Computed values

Cu7 Sb1 (P-6m2) was studied in DFT-r2SCAN, where its formation energy equals 0.08 eV per atom.
Cu2 P4 Rb5 Ta1 (P2<sub>1</sub>/c) was studied in DFT-r2SCAN, where its formation energy equals -0.50 eV per atom.
Within DFT-r2SCAN, La1 Sn2 (Cmmm) is found to have a formation energy of -0.71 eV per atom.
Within DFT-r2SCAN, HoTiO3 (Pnma) is found to have a formation energy of -3.57 eV per atom.